r²SCAN+rVV10 predicts that CrAsTe₃ (space group C2/m) has a cell volume per atom of 27.3 Å³ per atom. r²SCAN+U predicts that RbCoF₄ (space group Cmcm) has a maximum on-site magnetic moment of 3.06 μ_B, a magnetic polarization J of 0.00 T and an energy of the lowest non-ferromagnetic order relative to the ferromagnetic state of -123 meV per magnetic atom. r²SCAN predicts that K2MnP (space group P4/nmm) has a cell volume per atom of 38.5 Å³ per atom. r²SCAN gives Be3MnN3 (space group Cmcm) a magnetization M of 0.00 μB per atom.